Simulation summary

Task: estimate the TM result for Ta$_{2}$FeIr$_{3}$ in No. 65 (same cell size and shape as V$_{2}$FeIr$_{3}$).
Answer: calculated band gap 0.0 eV

Task: estimate the LDA result for ordered Hf$_{0.5}$Ti$_{0.5}$PdGe$_{2}$ in No. 99.
Answer: calculated band gap 0.0 eV

Task: estimate the HSE06 result for indium antimonide in No. 53.
Answer: calculated band gap 0.0 eV
In the lab, InSb (zincblende, F-43m) shows a band gap of 0.17 eV (300 K).

Task: estimate the HISS result for Ta$_{5}$Al in No. 12 (at p = 3 GPa).
Answer: calculated band gap 0.0 eV

Task: estimate the r2SCAN result for ordered Mg$_{0.5}$Cd$_{0.25}$Zn$_{0.25}$S in No. 156.
Answer: calculated band gap 2.5 eV

Q: What does HSE06 give for Ho$_{2}$CN$_{2}$O$_{2}$ in No. 164?
A: The calculated band gap is 5.1 eV.

Q: What does GW (G₀W₀@PBE) give for MgCd$_{2}$Zn$_{3}$S$_{6}$ in No. 156 ((11$\bar{2}$0) in-plane biaxial strain of +2%, no out-of-plane cell relaxation)?
A: The calculated band gap is 2.3 eV.

Q: What does PBEsol give for LaPdSb$_{2}$ in No. 129?
A: The calculated band gap is 0.0 eV.